{"formula": "4H-SiC", "sg": "P63mc", "case": "Al on Si's site next to vanadium (V, which isn't a vacancy) on Si's site, in its lowest form at each charge", "xc": "DFT (r2SCAN)", "remark": "the pair may not be bound; not checked against measurements", "relaxation volume at charge -2, Fermi level at the top of the valence band [Å3]": 9.9, "relaxation volume at charge -2, Fermi level at the bottom of the conduction band [Å3]": 9.2, "strain derivative of the defect formation energy, dE_f/dε, for biaxial tension in the (001) plane, q = -2, EF at the VBM [meV/%]": -235, "strain sensitivity of the defect formation energy under [100] uniaxial tensile stress, signed minimum over orientations (q = -2, Fermi level at VBM) [meV/%]": -95, "formation energy change per unit tensile strain under [100] uniaxial stress, highest value over orientations, q = -2, EF at the valence band maximum [meV/%]": -93}